First-principles data

Within HSE, a (110) slab of Mg2YAg (thickness of about 7 Å, with substitution of the outermost Mg by Hg) is found to have an electronic DOS in a window of about ±0.2 eV centered on the Fermi energy of 0.527 states/eV per atom.
TiTaC2 in R-3m was studied in rev-vdW-DF2, where its electronic DOS in a window of about ±0.4 eV centered on the Fermi energy equals 0.282 states/eV per atom.
Within HSE, a (10-10) slab of Hf2AlB6 (~9 Å thick ({11-20} of the parent hexagonal lattice), outermost Hf replaced by Zr) is found to have a calculated energy gap of 0.00 eV.
Within MACE-MPA-0 (machine-learned potential), a La5Ag4Cu(101) slab in P4/mmm (d_slab = 3.6 Å) is found to have a surface energy per unit area of 0.83 J m-2.
a Rh3Cu(100) slab in I4/mmm (d_slab = 3.7 Å) was studied in HSE, where its calculated energy gap equals 0.00 eV.
a Li2SnF6(001) slab in P42/mnm (d_slab = 4.6 Å) was studied in HSE, where its calculated direct gap Eg,dir equals 8.072 eV.
PtSe2 in Pa-3 was studied in HISS, where its calculated energy gap equals 0.00 eV. Experimentally, PtSe2 (1T, P-3m1) has a band gap of 0.62 eV (film, bilayer, scanning tunneling spectroscopy).
ordered Ga0.5Al0.25In0.25As0.5Sb0.5 in C2/m was studied in vdW-DF-C09 (remark: doubtful: it includes the strain energy of another functional's geometry), where its mixing energy relative to GaAlAsSb and GaInAsSb in the P2/m structure equals -2.350 meV atom⁻¹.
Within GGA-PBEsol, Fe2Rh5AuAl4 in I4/mmm is found to have a total magnetic moment per atom of 0.61 Bohr magnetons per atom.
A neutral Au vacancy (10-fold site) in CaScAu4Al2 in R-3m (32-atom cell, from the pure elements) was studied in rev-vdW-DF2 (remark: doubtful: it includes the strain energy of another functional's geometry), where its formation energy equals 0.95 eV.
Pb substituting for Al in LiCd2AlSe4 in I-4 (1 in 5) was studied in GGA-PBEsol, where its calculated largest energy gap near the Fermi level equals 0.777 eV and its calculated energy gap between occupied and unoccupied states equals 0.000 eV.
Within GGA-PBEsol, Ba2SrAg in R3m is found to have an electronic DOS in a window of about ±0.4 eV centered on the Fermi energy of 1.240 states/eV per atom.